DFT results

Crystal; System; Functional; Remark; Result
amorphous In-Ga-Zn oxide (In:Ga:Zn = 1:4:1); "O atom (of a hydroxyl; neighbours Zn at 2.09 Å (which has 4 O), In at 2.13 Å (5 O), Zn at 2.22 Å (5 O); H at 1.041 Å; 1.04 Å from the defect) at interstitial H (charge -1; as a hydroxyl; nearest metals Zn at 2.4 Å, Ga at 2.5 Å, In at 2.6 Å, Zn at 2.7 Å and Zn at 2.7 Å)"; HSE06 on r²SCAN geometries; "such values missed their lab check; a learned potential made the glass; it may ionize in a larger cell; metals trap two of the electrons, and in HSE06 such forms are almost never as stable as charge +1"; "¹⁷O NMR quadrupolar coupling parameter C_Q -2.18 MHz; asymmetry parameter η of the electric field gradient tensor 0.10"
a-In–Ga–Zn–O with cation ratio In:Ga:Zn = 2:3:1; "O atom (bonded to 1 In and 2 Ga; 3.53 Å from the defect) at interstitial H (charge -1; as H on metal; nearest metals In at 1.8 Å, In at 2.1 Å, Ga at 2.7 Å, Ga at 2.8 Å and In at 3.2 Å)"; HSE06 on r²SCAN geometries; "such values missed their lab check; a learned potential made the glass; the structure isn't a minimum in HSE06; usually not the lowest form at this charge; includes a lasting rearrangement of the glass"; ¹⁷O NMR quadrupolar coupling parameter C_Q 6.20 MHz
a-InGaO (In:Ga = 1:1); O atom (bonded to 2 In and 1 Ga at 1.83 to 2.15 Å), pristine, quenched model 8; HSE06 on r²SCAN geometries; "such values missed their lab check; a learned potential made the glass"; ¹⁷O NMR quadrupolar coupling parameter C_Q 4.29 MHz
a-GaZnO (Ga:Zn = 1:2); "O atom (neighbours Ga at 1.87 Å (which has 4 O), Zn at 1.89 Å (3 O), Zn at 1.92 Å (3 O); 2.69 Å from the defect) at an O vacancy holding one H (charge +1; as H on metal; the missing O was bonded to 1 Ga and 2 Zn; nearest metals Ga at 1.8 Å, Zn at 1.9 Å, Zn at 2.4 Å, Zn at 3.3 Å and Zn at 3.4 Å)"; HSE06 on r²SCAN geometries; "such values missed their lab check; a learned potential made the glass"; "¹⁷O NMR quadrupolar coupling parameter C_Q 5.73 MHz; asymmetry parameter η of the electric field gradient tensor 0.46"